[r2SCAN] BiPO4 in #141: ΔE(VB1–VB2) = 0.00 eV
[r2SCAN] Mn2Fe3Al3 in #71: n(Mn 3d) per atom summed over filled states = 5.7, E_F-referenced center of mass of the occupied Mn 3d partial DOS = -2.68 eV, n(Fe 3d) per atom summed over filled states = 6.8, E_F-referenced center of mass of the occupied Fe 3d partial DOS = -2.57 eV, n(Al 3p) per atom summed over filled states = 2.6, E_F-referenced center of mass of the occupied Al 3p partial DOS = -3.82 eV
[r2SCAN] MnCoRuSn in #216: bulk modulus B_0 = 167 GPa
[r²SCAN+U] Cs2LiPuCl6 in #225: V_zz at the Cs nucleus = 0.007 ×10²¹ V/m², η_Q(Cs) = 0.00, magnitude of C_Q(Cs) = 0.0006 MHz, highest nuclear quadrupole resonance frequency of cesium = 0.0001 MHz, V_zz at the Li nucleus = -0.015 ×10²¹ V/m², η_Q(Li) = 0.00
[r2SCAN] Pd3Sn2 in #72: width of the hyperbolic region = 0.00 eV, mean imaginary part of the interband dielectric function from 800 to 2500 nm = 47
[r²SCAN+rVV10] Tl2YInBr6 in #146: electron effective mass m* = 1.60 m_0
[r²SCAN+rVV10] C14H18CdO12S2 in P-1: ΔE(VB1–VB2) = 0.02 eV
[r²SCAN+rVV10 shifted to the HSE06 gap] C13H17ClN4O4 in #4: long-wavelength refractive index = 1.72, electronic contribution to the dielectric constant = 2.94, refractive index n (λ = 589 nm) = 1.75, long-wavelength Δn = 0.244, birefringence at 589 nm = 0.277, Abbe's number = 28
[r2SCAN] CsIn2NpBr6 in #146, 237Np Mössbauer spectroscopy: δ(Np) relative to NpAl2 = 29 mm/s
[r2SCAN] V6RhSn in #200: Fermi-level density of states g(E_F) in the presence of SOC = 0.89 per eV per atom
[r²SCAN with spin–orbit coupling] Fr2Pd3S4 in #69: spin splitting of the valence band = 0.00 meV, valence-band linear Rashba/Dresselhaus spin-splitting coefficient = 0.00 eV Å, spin splitting of the conduction band = 0.00 meV, conduction band spin splitting parameter α_c = 0.00 eV Å
[r²SCAN+rVV10] damaraite (Pb3O2(OH)Cl): E_f = -1.31 eV atom⁻¹
[r²SCAN+rVV10] Eu4OCl6 in P63mc: in-plane (ab) electron effective mass = 0.49 m_0, m_e*[001] = 0.42 m_0
[r2SCAN] Sr2Ag3Sn in Cm: maximum ρλ over the transport axes = 49.8 ×10⁻¹⁶ Ω m²
[r²SCAN+rVV10] TlTaOI4 in #5: volume per atom = 31.9 Å³/atom
[GW (G₀W₀@r²SCAN)] AlWO4 in Cmmm: calculated band gap = 1.53 eV
[r2SCAN] Sc2MgZnGa2 in #187: perceptual lightness L* = 75, a* coordinate in CIELAB color space = 2, b* value = 9, colour coordinate C* (CIELAB) = 9
[HSE06] HgMnGa4Se8 in #5: calculated band gap = 2.16 eV
[r²SCAN+rVV10] C12H12N4O8P2Zn2 in #14: m_h* (16° from c) = 6.4 m_0, m_h* (16° from a*) = 23 m_0
[r2SCAN] Rh14ZnAl in #123: volume per atom = 13.7 Å³/atom
[r2SCAN] Mg5NiPd4 in #123: magnetic moment = 0.02 Bohr magnetons per atom
[r2SCAN] KAgF5 in C2/m: elastic stiffness constant C11 = 34.7 GPa, elastic stiffness constant C12 = 4.5 GPa, elastic stiffness constant C13 = 11.9 GPa, elastic stiffness constant C22 = 152 GPa, elastic stiffness constant C23 = 19.3 GPa, elastic stiffness constant C33 = 42.4 GPa
[r2SCAN] Ba2RuO2Se2 in #12: B/G = 1.93, speed of sound (longitudinal) = 3.94 km/s, S-wave velocity V_S = 2.18 km/s, mean sound speed = 2.43 km/s, T_D = 257 K, κ_ph,min = 0.58 W/(m K)
[r2SCAN] Fe5Ga3 in #65: E_f = -0.09 eV atom⁻¹
[r2SCAN] Ti4SnC2Se in #187: G = 108 GPa, Young's modulus = 263 GPa, Poisson coefficient = 0.22, density ρ = 6.05 g/cm3, bulk modulus −V(∂P/∂V) = 154 GPa, universal anisotropic index = 0.02
[r2SCAN] Zr3Cu3Al2 in #193: reflectivity at 450 nm = 57 %, reflectivity at 550 nm = 58 %, reflectivity at 633 nm = 60 %, reflectivity at 650 nm = 59 %
[r2SCAN] B6Sb in #166: distance to the convex hull = 1 meV/atom, crystal binding energy relative to isolated atoms = 5.67 eV atom⁻¹, density ρ = 4.29 g/cm3, formation energy with SOC = 0.002 eV atom⁻¹
[r2SCAN] Pd2Au5Zn5 in #12: imaginary part of the interband dielectric function at 0.5 eV = 121, imaginary part of the interband dielectric function at 0.75 eV = 61, imaginary part of the interband dielectric function at 1 eV = 38, imaginary part of the interband dielectric function at 1.25 eV = 19, imaginary part of the interband dielectric function at 1.5 eV = 12, imaginary part of the interband dielectric function at 2 eV = 7.1
[r2SCAN] CeU2S5 in #33: Ce local moment = 1.02 μB
[r2SCAN] CaAgAuZn2 in Imm2: bulk modulus B_0 = 71 GPa
[r2SCAN] FeCoGe4 in #140: average Bader volume of Fe = 11.7 Å^3, average Bader volume of Co = 11.6 Å^3, average Bader volume of Ge = 15.7 Å^3
[r²SCAN+U] ScCrTeO6 in P-31c: G = 96.7 GPa, Young's modulus = 246 GPa, Poisson coefficient = 0.27, density ρ = 5.28 g/cm3, bulk modulus −V(∂P/∂V) = 173 GPa, universal anisotropic index = 0.22